Calculations on tetragonal BeSe2Zn (001) (P-4m2) (terminated by half a layer of Be over Se) with r2SCAN yield an outward relaxation of surface Be atoms relative to the slab center of -1.11 Å. Calculations on the Sr(Hf)–Ba(Hf) pair in monoclinic hafnia (P2_1/c) with HSE06 (remark: the host may rearrange around Ba_Hf–Sr_Hf(0); shallow levels aren't counted) yield a maximum stable charge of 0 e. With r2SCAN, we obtain for tetragonal AuPtSn2Sr (101) (P4/nmm) (terminated by half a layer of Sr over AuSn) an E_surf of 0.8 J/m². With r2SCAN with HSE06 band edges, we obtain for the point defect N(O) in monoclinic Ag2SO3 (silver sulphite) (P2_1/c) (4e site at (0.16, 0.62, 0.13), most favorable growth conditions for the defect) a formation energy ΔEf with the Fermi level at the center of the bandgap of 2.54 eV. With r2SCAN+U+rVV10, we obtain for a (10-10) slab of trigonal Ni(OH)2 (nickel(II) hydroxide) (P-3m1) (terminated by OH over Ni) an outward relaxation of surface H atoms relative to the slab center of 0.68 Å and an outward relaxation of surface O atoms relative to the slab center of -0.17 Å. With r2SCAN with HSE06 band edges, we obtain for the point defect H(i) in monoclinic Co3O6Y (C2/m) (reservoirs: phases into which the host would decompose) a defect formation energy at the valence band maximum (q = +1) of -0.37 eV. Calculations on orthorhombic Bi2O6Te (131) (Cmce) (terminated by 2 O over 3 O, from the bulk band edges) with HSE06 yield an E_vac − E_CBM of 4.6 eV. With r2SCAN+rVV10 with HSE06 band edges, we obtain for Bi vacancy in BiO(IO3) (Pca21) a ZPL energy for electron capture by the +1 charge state of 1.98 eV, a relaxation energy E_rel (electron capture, initial charge +1) of 1.58 eV, an avg. phonon energy (e⁻ capture at q = +1) of 74 meV and a classical electron capture barrier for charge state +1 of 0.02 eV. Calculations on InGaO3 (R-3) with r2SCAN yield a distance between the nearest gallium and oxygen atoms of 1.95 Å and a distance between the nearest indium and oxygen atoms of 2.11 Å. With HSE06, we obtain for the point defect Mg(Sc) in monoclinic ordered Sc0.125Ga0.875N (Cm) (remark: further charges may be stable) a luminescence band width at 300 K for capture of an electron by the defect with charge 0 of 0.46 eV. Calculations on zircon-type scandium vanadate (110) (terminated by 2 O over ScV) with r2SCAN yield an E_surf of 0.8 J/m². With r2SCAN with HSE06 band edges, we obtain for the point defect As(S) in monoclinic FeSSb (P2_1/c) a ZPL energy for electron capture by the 0 charge state of 0.71 eV, a relaxation energy E_rel (electron capture, initial charge 0) of 0.19 eV, an avg. phonon energy (e⁻ capture at q = 0) of 36 meV, a lower bound on the HR factor for electron capture at charge 0 of 5.3, a classical electron capture barrier for charge state 0 of 0.36 eV and a free-to-bound emission peak (radiative electron capture, initial q = 0) of 0.52 eV. With r2SCAN with HSE06 band edges, we obtain for the point defect v(N) in beta-Al2Ca3N4 (8f site at (0.16, 0.07, 0.58), most favorable growth conditions for the defect) (remark: further charges may be stable) a defect formation energy at the valence band maximum (q = +3) of -2.34 eV, a defect formation energy at the valence band maximum (q = +2) of -1.85 eV and a defect formation energy at the valence band maximum (q = +1) of -0.70 eV. Calculations on the Pt(Si)–As(Si) pair in c-silicon with HSE06 yield a complex binding energy for EF at the VBM (isolated defects minus complex) of 0.08 eV, a complex binding energy for EF at midgap (isolated defects minus complex) of 0.52 eV, a complex binding energy for EF at the CBM (isolated defects minus complex) of 0.90 eV and a complex binding energy for neutral defects (isolated defects minus complex) of 1.06 eV. In the lab, TaSi2 (P6222) shows a work function of 4.71 eV (298 K). Calculations on the (0001) surface of C40 TaSi2 (P6222) (ending in TaSi2 over TaSi2) with r2SCAN yield a work function of 4.2 eV. Calculations on monoclinic CuNbTe2 (001) (P2_1/m) (terminated by Cu over Te) with r2SCAN yield an outward relaxation of surface Cu atoms relative to the slab center of -0.30 Å. Calculations on rhombohedral Cu6Ge (0001) (R-3m) (terminated by half a layer of Ge over Cu) with r2SCAN yield an average surface stress (fxx + fyy)/2 (positive in tension) of 2.4 N/m. Calculations on the (100) surface of BaSr2SnO (P4/mmm) (ending in BaSrO over SrSn) with r2SCAN+rVV10 yield a work function of 2.8 eV. Calculations on the point defect Li(Cd) in monoclinic AsCd2Na3O6 (C2/m) with r2SCAN with HSE06 band edges (remark: further charges may be stable) yield a luminescence band width at 300 K for capture of an electron by the defect with charge 0 of 0.63 eV. With r2SCAN+rVV10, we obtain for orthorhombic InSbSe3 (103) (Pnma) (terminated by Se over Sb, Se, 2 Se, Se, InSe and Sb) an outward relaxation of surface Se atoms relative to the slab center of 0.39 Å. With r2SCAN, we obtain for rhombohedral IrO12Y6 (11-20) (R-3) (terminated by Y over O) an E_surf of 1.4 J/m². Calculations on a (011) slab of orthorhombic SeO2 (selenium(IV) oxide) (P2_12_12_1) (terminated by O over Se, O and O, from the bulk band edges) with HSE06 yield an E_vac − E_CBM of 3.3 eV. When SiC (4H, P63mc) is measured, the defect level below the conduction band is 67 meV (for As, donor, hexagonal site, Hall effect) and the defect level below the conduction band is 127 meV, or 0.127 eV (for As, donor, cubic site). With HSE06, we obtain for As on Si's site in 21R-SiC (R3m) (site 3a at 0 0 0.62) a charge-state transition level (0/+) referenced to the VBM of 2.67 eV and a donor ionization energy (0/+) of 0.07 eV. Calculations on tetragonal AgCdCuSe4Sn (001) (I-4) (terminated by half a layer of AgCd over 2 Se) with r2SCAN+rVV10 yield a mean surface energy γ of 0.76 J/m² and a mean tensile surface stress averaged over in-plane directions of -0.1 N/m. Calculations on monoclinic Er3NdS6 (P2_1/m) with r2SCAN with HSE06 band edges yield a p-type Fermi-level pinning energy relative to the valence band maximum of -0.11 eV and an EC − EF at the n-type dopability limit of -0.83 eV. With r2SCAN, we obtain for Al at infinite dilution in A15 NiV3 (remark: it replaces Ni) a solution energy E_sol at solute saturation of 0.38 eV and a volume change of 3.5 Å³ per solute atom. Calculations on monoclinic NiSc3Si3 (20-1) (C2/m) (terminated by Sc over ScSi) with r2SCAN yield an E_surf of 1.3 J/m². With r2SCAN+rVV10, we obtain for orthorhombic AgO7Se2Ta (310) (Cmcm) (terminated by OSe (out of O2Se) over 2 O, half a layer of Ag, Se, 2 O, O (out of O2Se) and Ta2O2) an E_surf of 0.4 J/m². With HSE06, we obtain for the Ge(Ga)–Be(Ga) pair in wurtzite gallium(III) nitride (P6_3mc) (remark: shallow levels aren't counted) an only stable charge state of 0 e. With r2SCAN with HSE06 band edges, we obtain for substitutional Tm on the Cu site in chalcopyrite CuGaS₂ (I4̄2d, #122) (at the allowed chemical potentials that minimize its formation energy) (remark: further charges may be stable) a formation energy ΔEf with the Fermi level at the center of the bandgap of 2.73 eV. With r2SCAN+rVV10, we obtain for orthorhombic CoTb6Te2 (001) (Pmc2_1) (terminated by half a layer of Tb over Tb and Te) a work function of 3.0 eV. With r2SCAN, we obtain for weberite-type Ag2O7Te2 (101) (terminated by 2 O over 2 O and AgTe3) a work function of 6.0 eV.